Relaxed structures from a DFT study of Mn on Bi's site in BiSbTe3 (P2/m)

They can include metastable forms and reference structures, such as a clean host or a free molecule. Learned potentials proposed many of the starting structures, and made any amorphous part.

A periodic cell (Bi9MnSb10Te30, charge -1, atomic moments summing to 4.6 μB), relaxed in r2SCAN+rVV10:
50
Lattice="-7.5259 8.6777 0.0044 5.0161 4.3389 10.3884 2.5098 8.6777 -10.3928" pbc="T T T"
Sb 1.339 10.848 -8.396
Bi -2.507 13.075 -8.347
Te -3.712 15.363 -6.815
Te 0.112 8.676 -6.713
Te 0.101 13.01 -6.697
Te -1.212 6.507 -3.754
Te -1.226 10.839 -3.758
Te 2.426 8.682 -3.7
Te -5.109 13.03 -3.688
Te 2.454 12.996 -3.684
Te -1.224 15.144 -3.72
Sb 1.239 6.495 -1.996
Bi -2.514 8.671 -2.026
Sb 1.256 10.834 -1.993
Sb -6.304 10.855 -1.998
Bi -2.525 12.959 -1.991
Bi 5.07 12.996 -1.989
Sb 1.258 15.14 -1.971
Bi -2.496 17.319 -2.022
Te 0.007 4.331 -0.03
Te -0.002 8.671 -0.007
Te 3.749 10.843 -0.013
Te 0.009 13.017 -0.015
Te -3.762 15.179 -0.001
Te 3.76 15.18 -0.021
Te 0.003 17.342 0.001
Te -3.843 6.612 0.066
Te -7.434 8.675 0.062
Te -3.817 10.743 0.075
Mn -5.016 8.688 1.896
Bi 2.474 4.304 2.044
Sb -1.279 6.549 2.009
Bi 2.495 8.683 2.047
Sb -1.28 10.821 2
Sb 6.351 10.882 1.992
Bi 2.503 13.029 2.026
Sb -1.238 15.201 1.996
Te -2.611 8.676 3.512
Te 1.307 2.01 3.596
Te 5.12 8.67 3.682
Te -2.438 12.98 3.689
Te 1.186 6.501 3.763
Te 1.207 10.845 3.756
Te 1.209 15.2 3.753
Te -3.714 10.831 6.634
Te 3.789 6.526 6.653
Te -0.105 8.687 6.698
Te -0.097 13.02 6.688
Bi 2.472 8.705 8.381
Sb -1.264 10.838 8.377
